DFT results

At the HSE06-D3(BJ)//r2SCAN+rVV10 level, the etch step (*N)SiF3 + H2O(g) → *NH + SiF3(OH)(g) (H2O breaking the last Si-N back bond; once the site has reacted with 2 HF) on amorphous Si3N4 with 4.3 NH2 and 4.3 NH per nm² (at the Si that starts bonded to F at 1.57, F at 1.58, F at 1.59 and N at 1.68 Å, whose 1.68 Å bond breaks, 1.16 nm² cell) (remark: not checked against measurements; its edge-sharing tetrahedra may be unusually reactive; one patch of a glass that a learned potential made; one site of one small amorphous model; the reference surface relaxed to a lower form; the surface is metastable, as it has a lower form) shows a net energy change from isolated reactants to isolated products of -0.35 eV.
At the rev-vdW-DF2 on r2SCAN+rVV10 geometries level, the reaction Si-C + HBr → Si-Br + H-C of one molecule with one Si-C bond in amorphous SiOCN with 11% H (modelled as Si40O40N18C10H14) (at one 2.03 Å bond picked for a low transition state, with the attacked Si bonded to 1 O, 1 N and 2 C, and the leaving C to 4 Si at angles of 99°, 115° and 116° to the bond) (remark: the same calculation in r2SCAN+rVV10 missed its lab check on reaction energies; the glass is a bond-switching model) shows a net reaction energy E_rxn (reference: molecule in vacuum and empty glass matrix, negative values favorable) of 0.15 eV.
According to RPBE//rev-vdW-DF2, the H-elimination step cyclo[CCCH2CH2CH(O)CCH2CH]* → cyclo[CCCH2CH2CH(O)CCHCH]* + H* on an Ir(100) slab (remark: not checked against measurements) has a reaction energy with each species adsorbed separately of -0.13 eV.
According to rev-vdW-DF2, *HCOOH → *HCOO + *H on Ru(0001) predosed with fluorine to 11.8 atoms nm⁻² (1.02 nm² cell) (remark: not checked against measurements) has a reaction energy with each species adsorbed separately of 0.99 eV.
According to r2SCAN+rVV10//rev-vdW-DF2, the reaction Co(acac)3* → Co(acac)2* + acac* on Si-terminated CoSi2(111) precovered with 4.0 Si per nm² (1.49 nm² cell, acac: acetylacetonate) (remark: this method puts whole depositions too far uphill; the surface itself rearranges) has a reaction energy with each species adsorbed separately of -1.40 eV.
At the RPBE//r2SCAN+rVV10 level, the etch step (*Si)2(*SiF)SiF + F(g) → (*Si)2SiF2 + *SiF• (F• breaking the Si-Si dimer bond) on Si(100)-(2×1), with one F on each dimer atom (1.18 nm² cell) (remark: not checked against measurements) shows a ΔE_rxn (separated reactants → product) of -3.57 eV.
At the optB88-vdW//rev-vdW-DF2 level, the reaction H2O2* + O* → OOH* + OH* on Mo(110) precovered with 10.7 O per nm² (1.12 nm² cell) (remark: not checked against measurements; an adsorbed state may be short-lived; a bond is so stretched that an adsorbate may be little more than its pieces; a pose with a barely broken bond is lower; includes a transfer of charge that depends on the cell, and is probably overstated; the layer has a lower arrangement that the search missed) shows a reaction energy with each species adsorbed separately of -0.64 eV.
At the r2SCAN+rVV10 level, the reaction Si-OH + CH3OH → Si-OCH3 + H2O of one molecule with one Si-OH bond in amorphous SiO2 with one OH group to six Si (modelled as Si36O75H6) (at one 1.61 Å bond picked as typical, with the attacked Si bonded to 4 O, and the leaving O to 1 H and 1 Si at an angle of 127° to the bond) (remark: this method missed its lab check on reaction energies; the glass is a bond-switching model) shows a final-state energy relative to the free reactant molecule and pristine glass (by-product in the gas phase, negative if exoergic) of 0.17 eV.
At the r2SCAN+rVV10//rev-vdW-DF2 level, the reaction RhCp(CO)2* + O* → Rh(cyclo[CCHCHCHCH])(CO)2* + OH* on Rh(100) (remark: this method puts whole depositions too far uphill; an adsorbate's ring lies on the surface, and has nearly left its metal) shows a reaction energy with each species adsorbed separately of -0.63 eV.
At the RPBE//r2SCAN+rVV10 level, the etch step (*Ge)2GeI2 → the surface without it + GeI2(g) (GeI2 leaving; once the site has reacted with 1 HI) on H-terminated Ge(111) with one H per top-layer Ge atom (1.25 nm² cell) (remark: not checked against measurements; the product is barely a minimum) shows an energy change of the surface reaction up to the adsorbed products, without desorption of 0.70 eV.
According to rev-vdW-DF2 on r2SCAN+rVV10 geometries, the reaction Ge-Ge + HCl → Ge-Cl + H-Ge of one molecule with one Ge-Ge bond in a-GeSe (at one 2.59 Å bond picked for a low product, with the attacked Ge bonded to 2 Se and 1 Ge, and the leaving Ge to 3 Se and 1 Ge at angles of 107°, 116° and 122° to the bond) (remark: the same calculation in r2SCAN+rVV10 missed its lab check on reaction energies; a learned potential made the glass; the molecule splits at another bond first) has a net reaction energy E_rxn (reference: molecule in vacuum and empty glass matrix, negative values favorable) of -0.40 eV.
At the optB88-vdW//rev-vdW-DF2 level, the elementary step CH3N* + * → CH2N* + H* on Pt(111) (remark: not checked against measurements) shows a reaction energy with each species adsorbed separately of 0.35 eV.
According to HSE06-D3(BJ)//r2SCAN+rVV10 with a ωB97M-V cluster correction, the reaction O-H* + SiMe3(NHSiMe3) + MeNH2 → O-SiMe3* + SiMe3(NH2) + MeNH2 (first ligand exchange) on SiO2(101) (α-cristobalite, 4.9 single silanols/nm²) (1.63 nm² cell) (remark: not checked against measurements; the by-product is still bonded) has an energy change on going from infinitely separated reactants to surface-bound products, before any desorb of -0.88 eV and an E_des of both gaseous products of 0.06 eV.
According to r2SCAN+rVV10//rev-vdW-DF2, the reaction Si2H6* → 2 SiH3* on Ni/Si-terminated NiSi(111) precovered with 1.9 acac per nm² (1.54 nm² cell, acac: acetylacetonate) (remark: not checked against measurements) has a reaction energy with each species adsorbed separately of -1.39 eV.
At the rev-vdW-DF2 on r2SCAN+rVV10 geometries level, the reaction Si-O + HCl → Si-Cl + H-O of one molecule with one Si-O bond in a-HfSiO4 (at one 1.61 Å bond picked for a low transition state, with the attacked Si bonded to 4 O, and the leaving O to 1 Si and 1 Hf at an angle of 109° to the bond) (remark: the same calculation in r2SCAN+rVV10 missed its lab check on reaction energies; a learned potential made the glass; other bonds change too; the search is unsure in glasses with a metal; the molecule splits at another bond first; the attacked bond doesn't fully break) shows a net reaction energy E_rxn (reference: molecule in vacuum and empty glass matrix, negative values favorable) of 0.15 eV.
According to r2SCAN+rVV10//rev-vdW-DF2, the MoSi2(110) surface step C2H5(a) → C2H4(a) + H(a) (tetragonal phase, Mo/Si-terminated) (remark: not checked against measurements) has a reaction energy with each species adsorbed separately of -0.23 eV.
At the r2SCAN+rVV10//rev-vdW-DF2 level, the reaction Zr(C2H4)Cp2Cl* → ZrCp2Cl* + C2H4* on Al-terminated D023-ZrAl3(110) (remark: this method puts whole depositions too far uphill) shows a reaction energy with each species adsorbed separately of -0.38 eV.
At the rev-vdW-DF2 level, the reaction CH3CHC* → CH2CHC* + H* on Si-terminated Mo5Si3(110) (remark: not checked against measurements) shows a reaction energy with each species adsorbed separately of -0.04 eV.
At the rev-vdW-DF2 level, the reaction OH* → H* + O* on Si/Ti-terminated C54-TiSi2(131) (axes a < b < c) (remark: not checked against measurements) shows a reaction energy with each species adsorbed separately of -0.62 eV.
At the rev-vdW-DF2 level, the reaction Al(Me-amd)I2* → AlI2* + Me-amd* on Al/Cu-terminated θ-CuAl2(101) (Me-amd: N,N'-dimethylacetamidinate) (remark: this method puts whole depositions too far uphill) shows a reaction energy with each species adsorbed separately of 0.38 eV.
At the RPBE//rev-vdW-DF2 level, the reaction Co(CH3CH(CH2)NC(CH3)NCH(CH3)CH3)* → Co* + CH3CH(CH2)NC(CH3)NCH(CH3)CH3* on Co/Si-terminated CoSi(100) precovered with 15.4 Si per nm² (1.56 nm² cell) (remark: this method puts whole depositions too far uphill; the surface itself rearranges; the layer rearranges into a higher form than its reference, and a lower one may exist; the layer rearranges into a lower form than its reference; an adsorbed state may be short-lived; the layer is metastable) shows a reaction energy with each species adsorbed separately of -0.63 eV.
At the r2SCAN+rVV10//rev-vdW-DF2 level, the reaction Al(EtCp)Cl2* → Al(EtCp)Cl* + Cl* on Al-terminated NiAl(100) (remark: this method puts whole depositions too far uphill; an adsorbate's ring lies on the surface, and has nearly left its metal) shows a reaction energy with each species adsorbed separately of 0.02 eV.
According to RPBE//r2SCAN+rVV10, the reaction AsH* → As* + H* (decomposition of an adsorbed fragment; the group's H moves to a surface Ge atom that is bonded to its site) bridging neighbouring atoms of two dimers in one row (Ge and Ge) on clean Si(001)-2×1 apart from a top layer of Ge (2.36 nm² cell) (remark: not checked against measurements) has a reaction energy of 0.36 eV and a reaction energy (to the product, at the best site found) of -0.53 eV.
According to r2SCAN+rVV10, the reaction Al-N + H2S → Al-SH + H-N of one molecule with one Al-N bond in a-AlN (at one 1.84 Å bond picked for a low transition state, with the attacked Al bonded to 4 N, and the leaving N to 4 Al at angles of 87°, 119° and 125° to the bond) (remark: this method missed its lab check on reaction energies; a learned potential made the glass; other bonds change too; the search is unsure in glasses with a metal; the attacked bond doesn't fully break) has a net reaction energy E_rxn (reference: molecule in vacuum and empty glass matrix, negative values favorable) of 0.58 eV.